{"compound": "the reaction Pt(CH2CHCH2)2* → Pt(CH2CHCH2)(CH2CHCH)* + H* on Si-terminated PtSi(011) (axes b < a < c) precovered with 3.8 CH3 per nm²", "system": "1.58 nm² cell", "method": "harmonic transition-state theory on optB88-vdW//rev-vdW-DF2", "remark": "the same calculation in rev-vdW-DF2 missed its lab check on clean surfaces' barriers; the layer rearranges into a higher form than its reference, and a lower one may exist; the barrier may be too high, as the path starts above the reactants' lowest state; the barrier may be too low, as DFT didn't follow the whole path; may be too fast, as any rise to the separated fragments isn't counted", "log10 of the forward rate coefficient in s⁻¹ at 200 °C": -0.4, "log10 of the forward rate coefficient in s⁻¹ at 300 °C": 2.0, "log10 of the forward rate coefficient in s⁻¹ at 400 °C": 3.7}
{"compound": "B diffusion along the coincidence interface of Rh(111) with Ti(0001)", "system": "matched at 16:13 surface cells, rotated by 13.9°, Ti strained by 1.6% and 1.6%", "method": "PBEsol", "remark": "the same calculation in r2SCAN missed its lab check; an idealized interface; metastable, as the host can rebuild around the defect", "activation energy Q for diffusion parallel to [-101], incl. any defect formation [eV]": 1.53, "activation energy Q for diffusion parallel to [1-21], incl. any defect formation [eV]": 1.53, "activation energy in the easiest direction minus the bulk value [eV]": -0.77, "effective boundary activation energy with segregation, Qgb + E_seg, minus the bulk activation energy (lowest-Q direction) [eV]": -1.08}
{"compound": "reaction MoHCp(CO)3* → MoCp(CO)3* + H* on Mo(110) precovered with 9.1 CO per nm²", "system": "1.75 nm² of surface per periodic cell", "method": "optB88-vdW//rev-vdW-DF2", "remark": "the same calculation in rev-vdW-DF2 missed its lab check on clean surfaces' barriers", "ETS − EIS, with the adsorbed reactant as initial state [eV]": 0.04, "difference in gas-referenced transition-state energy between the covered and clean surfaces (covered − clean) [eV]": 1.28}
{"compound": "a 4-atom Mg cluster on monolayer 1T-HfS2", "system": "unreacted with the surface", "method": "rev-vdW-DF2", "remark": "the same calculation in r2SCAN+rVV10 missed its lab check; the flat form isn't level", "heaped or upright form energy, taken relative to the flat-lying form [eV]": -0.06}